[a dielectric-dependent hybrid with spin–orbit coupling] PbTiO₃/NaTaₓSb₁₋ₓO₃ (x = 0.5) heterojunction, pseudomorphic on NaTa₀.₅Sb₀.₅O₃(001): hole barrier from the first layer into the second = 2.02 eV, calculated first layer's gap = 2.29 eV, calculated second layer's gap = 5.51 eV
[HSE06 with spin–orbit coupling] Al0.25Ga0.75N/In0.1875Ga0.8125N on ZnO(0001) (remark: this method failed a lab check: barrier for holes): hole barrier from the first layer into the second = -0.308 eV
[a dielectric-dependent hybrid with spin–orbit coupling] β-(AlₓGa₁₋ₓ)₂O₃ (x = 0.25)/β-AlInₓGa₁₋ₓO₃ (x = 0.25) heterojunction, pseudomorphic on β-Ga₂O₃(2̄01) (remark: this method failed a lab check: barrier for holes): hole barrier from the first layer into the second = 0.0242 eV
[a dielectric-dependent hybrid with spin–orbit coupling] β-Al₀.₂₅In₀.₂₅Ga₁.₅O₃/β-Al₁.₂₅In₀.₂₅Ga₀.₅O₃ heterojunction, pseudomorphic on β-Al₀.₅Ga₁.₅O₃(010) (remark: this method failed a lab check: barrier for holes): hole barrier from the first layer into the second = 0.188 eV
[HSE06 with spin–orbit coupling] GaN/AlₓGa₁₋ₓN (x = 0.8125) heterojunction, pseudomorphic on GaN(0001) (remark: this method failed a lab check: barrier for holes): hole barrier from the first layer into the second = 0.426 eV
[HSE06 with spin–orbit coupling] InP/Hg0.1875Zn0.8125Se0.6875Te0.3125 on InP(110): hole barrier from the first layer into the second = -0.111 eV, calculated first layer's gap = 1.38 eV, calculated second layer's gap = 1.34 eV
[HSE06 with spin–orbit coupling] AlₓGa₁₋ₓN (x = 0.1875)/AlₓGa₁₋ₓN (x = 0.5625) heterojunction, pseudomorphic on AlN(0001) (remark: this method failed a lab check: barrier for holes): hole barrier from the first layer into the second = 0.378 eV
[a dielectric-dependent hybrid with spin–orbit coupling] LaₓY₁₋ₓScO₃ (x = 0.5)/PbHfₓTi₁₋ₓO₃ (x = 0.5) heterojunction, pseudomorphic on La₀.₅Y₀.₅ScO₃(001): hole barrier from the first layer into the second = -0.961 eV, calculated first layer's gap = 6.31 eV, calculated second layer's gap = 3.26 eV
[a dielectric-dependent hybrid with spin–orbit coupling] PbTiO₃/KₓNa₁₋ₓSbO₃ (x = 0.5) heterojunction, pseudomorphic on LSAT(001): hole barrier from the first layer into the second = 1.98 eV, calculated first layer's gap = 2.30 eV, calculated second layer's gap = 2.82 eV
[HSE06 with spin–orbit coupling] Al0.125Ga0.875As0.375Sb0.625/Ge0.875Sn0.125 on ZnS0.4Te0.6(110): hole barrier from the first layer into the second = -0.167 eV, calculated first layer's gap = 0.822 eV, calculated second layer's gap = 0.123 eV
[HSE06 with spin–orbit coupling] In0.5Ga0.5As0.5625P0.4375/In0.5Al0.25Ga0.25P on GaAs(001): hole barrier from the first layer into the second = 0.519 eV, calculated first layer's gap = 1.26 eV
[HSE06 with spin–orbit coupling] In₀.₁₂₅Al₀.₃₁₂₅Ga₀.₅₆₂₅As/ZnSe₁₋ₓTeₓ (x = 0.125) heterojunction, pseudomorphic on Ge(110): hole barrier from the first layer into the second = 0.617 eV, calculated first layer's gap = 1.58 eV, calculated second layer's gap = 2.08 eV
[HSE06 with spin–orbit coupling] Hg0.5Zn0.5Se/GaAs on In0.25Ga0.75As(110): hole barrier from the first layer into the second = -0.428 eV, calculated first layer's gap = 0.827 eV, calculated second layer's gap = 0.948 eV
[HSE06 with spin–orbit coupling] In0.375Ga0.625N/Al0.5625Ga0.4375N on Mg0.125Zn0.875O(0001) (remark: this method failed a lab check: barrier for holes): hole barrier from the first layer into the second = 0.560 eV
[HSE06 with spin–orbit coupling] CdSe/InAs on CdSe(110): hole barrier from the first layer into the second = -0.828 eV, calculated first layer's gap = 1.39 eV, calculated second layer's gap = 0.244 eV
[HSE06 with spin–orbit coupling] Al0.625Ga0.375N/In0.0625Al0.9375N on AlN(0001) (remark: this method failed a lab check: barrier for holes): hole barrier from the first layer into the second = 0.108 eV
[a dielectric-dependent hybrid with spin–orbit coupling] β-Al₀.₂₅In₀.₂₅Ga₁.₅O₃/β-(AlₓGa₁₋ₓ)₂O₃ (x = 0.125) heterojunction, pseudomorphic on β-Al₀.₅Ga₁.₅O₃(010) (remark: this method failed a lab check: barrier for holes): hole barrier from the first layer into the second = 0.0453 eV
[a dielectric-dependent hybrid with spin–orbit coupling] AgNbO3/NaSbO3 on AgNbO3(001): hole barrier from the first layer into the second = 1.43 eV, calculated first layer's gap = 2.26 eV, calculated second layer's gap = 3.12 eV
[HSE06 with spin–orbit coupling] Ge/GaAs₁₋ₓSbₓ (x = 0.5625) heterojunction, pseudomorphic on In₀.₂₅Al₀.₁₂₅Ga₀.₆₂₅As(110): hole barrier from the first layer into the second = 0.0553 eV, calculated first layer's gap = 0.330 eV, calculated second layer's gap = 0.758 eV
[a dielectric-dependent hybrid with spin–orbit coupling] CaSnO3/PbTiO3 on SrTiO3(001): hole barrier from the first layer into the second = -1.86 eV, calculated first layer's gap = 5.19 eV, calculated second layer's gap = 2.41 eV
[a dielectric-dependent hybrid with spin–orbit coupling] β-Al0.75In0.25GaO3/β-Al1.5In0.25Ga0.25O3 on β-AlGaO3(010) (remark: this method failed a lab check: barrier for holes): hole barrier from the first layer into the second = 0.236 eV
[a dielectric-dependent hybrid with spin–orbit coupling] Ca₀.₅Pb₀.₅Zr₀.₇₅Sn₀.₂₅O₃/BaZrO₃ heterojunction, pseudomorphic on BaSnO₃(001): hole barrier from the first layer into the second = 1.21 eV, calculated first layer's gap = 4.45 eV, calculated second layer's gap = 5.26 eV
[HSE06 with spin–orbit coupling] In0.5Ga0.5As/In0.3125Ga0.6875As on In0.25Al0.75As(001): hole barrier from the first layer into the second = 0.0505 eV, calculated first layer's gap = 0.727 eV, calculated second layer's gap = 0.801 eV
[a dielectric-dependent hybrid with spin–orbit coupling] K0.5Na0.5SbO3/PbTiO3 on KTaO3(001): hole barrier from the first layer into the second = -1.62 eV, calculated first layer's gap = 1.95 eV, calculated second layer's gap = 2.37 eV